Simulation summary

When the aqueous equilibrium [Cr(OH)2(H2O)4]⁺ ⇌ [Cr(OH)3(H2O)3] + H⁺ is calculated with PBE0-D3(BJ)/SMD//B3LYP-D4 with no outer waters and a literature proton hydration energy (remark: the same calculation in ωB97M-V/SMD missed its lab check; the method's mean absolute error on like measurements is 4.1 log units), the acidity constant pK_a at 25 °C is 8.5.
We ran DLPNO-CCSD(T)/CBS//B3LYP-D4 plus ωB97M-V/SMD solvation with no outer waters and a literature proton hydration energy on the ionization of [MoO2(C2H4NO2)(C2H5NO2)(OH)] in water to its conjugate base [MoO3(C2H4NO2)(C2H5NO2)]⁻ and H⁺ (ligand, in any protonation state: glycinate) (remark: the same calculation in ωB97M-V/SMD missed its lab check; the method's mean absolute error on like measurements is 4.4 log units) and found that its acidity constant pK_a at 25 °C is 7.6.
When the dissociation of [Fe(C3H2O4)(H2O)4]⁺ into [Fe(C3H2O4)(OH)(H2O)3] and H⁺ in aqueous solution (ligand, in any protonation state: malonate) is calculated with PBE0-D3(BJ)/SMD//B3LYP-D4 with no outer waters and a literature proton hydration energy (remark: the same calculation in ωB97M-V/SMD missed its lab check; the method's mean absolute error on like measurements is 4.1 log units), the acidity constant pK_a at 25 °C is 2.5.
We ran PBE0-D3(BJ)/SMD//B3LYP-D4 with 12 explicit outer waters on the acid–base equilibrium [CeO(H2O)6]²⁺ ⇌ H⁺ + [Ce(OH)3(H2O)4]⁺ in aqueous medium (remark: the same calculation in ωB97M-V/SMD missed its lab check; the method's mean absolute error on like measurements is 2.2 log units) and found that its acidity constant pK_a at 25 °C is 4.9.
We ran ωB97M-V/SMD//B3LYP-D4 with 12 explicit outer waters plus a DLPNO-CCSD(T) correction found without them on the aqueous equilibrium C3H7NO2 ⇌ C3H6NO2⁻ + H⁺ (ligand, in any protonation state: L-alaninate) (remark: the method's mean absolute error on like measurements is 1.0 log units) and found that its acidity constant pK_a at 25 °C is 10.0.
When the ionization of [WO2F2(H2O)2] in water to its conjugate base [WO2F2(OH)(H2O)]⁻ and H⁺ is calculated with LC-ωPBE-D3(BJ)/SMD//B3LYP-D4 with no outer waters and a literature proton hydration energy (remark: the same calculation in ωB97M-V/SMD missed its lab check; the method's mean absolute error on like measurements is 4.1 log units), the acidity constant pK_a at 25 °C is 0.5.
When C5H2F6O2(aq) ⇌ H⁺(aq) + C5HF6O2⁻(aq) (ligand, in any protonation state: hexafluoroacetylacetonate) is calculated with PBE0-D3(BJ)/SMD//B3LYP-D4 with no outer waters and a literature proton hydration energy (remark: the same calculation in ωB97M-V/SMD missed its lab check; the method's mean absolute error on like measurements is 3.8 log units), the acidity constant pK_a at 25 °C is 1.8.
When the aqueous equilibrium C10H13N2O8³⁻ ⇌ C10H12N2O8⁴⁻ + H⁺ (ligand, in any protonation state: ethylenediaminetetraacetate) is calculated with PBE0-D3(BJ)/SMD//B3LYP-D4 with no outer waters and a literature proton hydration energy (remark: the same calculation in ωB97M-V/SMD missed its lab check; the method's mean absolute error on like measurements is 3.8 log units), the acidity constant pK_a at 25 °C is 17.5.